r2SCAN run on Cu6 Mo1 O8 [Pm-3], ε = -3.6% along [110], all other strain components zero (remark: doubtful) finished: E_strain = 9.313 meV atom⁻¹
Stillinger-Weber (force field) run on ordered Zn0.875Hg0.125Se0.875Te0.125 [P3m1], -2% axial strain in the [0001] direction finished: E_strain = 2.336 meV atom⁻¹, uniaxial stress σ (positive in tension) = -1.545 GPa
r2SCAN run on Fe5 Ni1 Pt4 [P4/mmm], +1.5% axial strain in the [001] direction (remark: doubtful) finished: E_strain = 1.884 meV atom⁻¹
PET-OMat-S (machine-learned potential) run on BiNbO4 [Cmc21], +2% uniaxial strain along [010] finished: E_strain = 1.324 meV atom⁻¹, uniaxial stress σ (positive in tension) = 1.486 GPa